[r²SCAN+rVV10] unsupported 6-cation-layer slab model of the rutile (P42/mnm) TiO2 (110) surface, 2×1 cell, bare, 1 Ca and 1 V_O per 38 Å² cell with Ca substituted for Ti, dopants in the outermost cation layer (remark: not checked against measurements): solution energy (taking up rock-salt CaO and giving off rutile TiO2) = 0.093 eV per Ca, change in vacuum-level offset upon doping (face nearer the dopants minus far face) = -1.03 eV
[LDA on r²SCAN+rVV10 geometries] isolated slab with 6 metal-atom layers built from bulk P21/c ZrO2 in the (001) orientation, 2×1 cell, bare, 1 Ca and 1 V_O per 54 Å² cell with Ca substituted for Zr, dopants in the middle layers (remark: not checked against measurements; the doped film is only metastable): solution energy per Ca from rock-salt (B1) CaO, precipitating monoclinic ZrO2 = 0.951 eV per Ca, magnitude of the doping-induced change in the vacuum-level step = 0.41 eV